Simulation summary

r2SCAN ΔSCF on r2SCAN+rVV10 geometries predicts that a C atom (in C5H5Ru; bonded to H, 2 C and Ru; one of 5 alike) of the adsorbed product of the step RuCp2 → Ru(C5H5)* + C5H5* on p(2×2)-O/Pt(111) (0.25 ML, fcc hollow) (adsorbate coverage of 0.94 per nm²) (remark: its lab check passed, but had no case like this; the program warned about the relaxation's electronic state; the product may have lower forms) has a core-level C 1s binding energy (from the Fermi level, calibrated to one measured line) of 284.53 eV.
r2SCAN ΔSCF on r2SCAN+rVV10 geometries gives a C atom (in C9H24HfN3; bonded to 3 H and C; one of 3 alike) of the adsorbed product of the step O-H* + Hf(NEtMe)4 → O-Hf(NEtMe)3* + HNEtMe on (0001)-oriented hexagonal La2O3 with a hydroxylated surface carrying 10.0 OH sites per nm² (adsorbate coverage of 0.83 per nm²) (remark: its lab check passed, but had no case like this; one of several forms of this termination; the surface is metastable, as it has a lower form; the product may have lower forms; a little less sure, as it converged slowly) a core-level C 1s binding energy (from the vacuum level of the adsorbate-free surface, calibrated to one measured line) of 288.85 eV.
RPBE ΔSCF on r2SCAN+rVV10 geometries gives a C atom (in C13H17HfO; bonded to 3 H and O) of reacted Hf(MeCp)2Me(OMe) (split into C13H17HfO (on Mo and O) and CH3 (on Mo)) on Mo(110) slab with a p(2×1) array of O adatoms in threefold-coordinated hollows (½ monolayer) (adsorbate coverage of 0.55 per nm²) (remark: its lab check passed, but had no case like this; other products may be lower) a core-level C 1s binding energy (from the Fermi level, calibrated to one measured line) of 286.11 eV.
HSE06 ΔSCF on r2SCAN+rVV10 geometries predicts that a C atom (bonded to 3 H and Pt; one of 3 alike) of intact adsorbed Pt(MeCp)Me3 on hydroxylated (-111) surface of monoclinic ZrO2 with 4.5 bridging OH groups per nm² (adsorbate coverage of 0.75 per nm²) (remark: its lab check passed, but had no case like this) has a core-level C 1s binding energy (from the vacuum level of the adsorbate-free surface, calibrated to one measured line) of 288.73 eV.
PBEsol ΔSCF on r2SCAN+rVV10 geometries gives a C atom (bonded to 3 H and N) of intact adsorbed HNEtMe on uncovered (111) face of iridium (adsorbate coverage of 0.98 per nm²) (remark: its lab check passed, but had no case like this) a core-level C 1s binding energy (from the Fermi level, calibrated to one measured line) of 285.29 eV.
RPBE ΔSCF on r2SCAN+rVV10 geometries gives a C atom (bonded to H and 2 C, and to Cu of the surface; one of 2 alike) of intact adsorbed ScCp3 on uncovered (111) face of copper (adsorbate coverage of 1.14 per nm²) (remark: its lab check passed, but had no case like this; partly dissociated, with a bond stretched by over 18%) a core-level C 1s binding energy (from the Fermi level, calibrated to one measured line) of 284.21 eV.
PBEsol ΔSCF on r2SCAN+rVV10 geometries gives a C atom (bonded to H, 2 C and Ru, and to Ru of the surface) of intact adsorbed RuCp2 on uncovered (0001) face of ruthenium (adsorbate coverage of 0.99 per nm²) (remark: its lab check passed, but had no case like this; partly dissociated, with a bond stretched by over 18%) a core-level C 1s binding energy (from the Fermi level, calibrated to one measured line) of 284.44 eV.
HSE06 ΔSCF on r2SCAN+rVV10 geometries gives a C atom (in CH2O2; bonded to H and 2 O, and to Si of the surface) of reacted HCOOH (inserted into a surface Si-Si bond) on Si(100)-(2×1), with one F on each dimer atom (coverage 0.85 per nm²) (remark: other products may be lower) a core-level C 1s binding energy (from the vacuum level of the adsorbate-free surface, calibrated to one measured line) of 293.59 eV.